DFT results

r²SCAN+U run on MnSb2O6 in P-31m finished: ΔEf = -1.8 eV per atom
r2SCAN run on Ni2MnIrO8 in Cmmm finished: net magnetization = 0.3 μ_B/atom
r²SCAN+U run on CuCrF6 in R-3 finished: calculated smallest direct band-gap energy Eg,dir = 0.66 eV
r2SCAN run on MnPt2Se6 in C2/m finished: highest magnetic moment on any atom = 3.29 Bohr magnetons, magnetization = 0.00 T, ferromagnetic stabilization energy relative to the lowest competing magnetic order = -1 meV per magnetic atom
r2SCAN run on Zr9Co7In14 in Fm-3m finished: atomic volume = 20 Å³ per atom
r2SCAN run on orthorhombic Sr2Si(001) slab finished: E_vac − E_VBM = 2.5 eV
r2SCAN run on NiV3S6 in P-1 finished: atomic volume = 17 Å³ per atom
r2SCAN run on Hf3Zn3C in Fd-3m finished: imaginary part of the interband dielectric function averaged over 800–2500 nm = 37.5, mean absorption cross section per unit volume of a small sphere in water at wavelengths from 700 to 1350 nm = 4.9 μm² per μm³, mean absorption cross section per unit volume of a small sphere in water at wavelengths from 400 to 700 nm = 17.1 μm² per μm³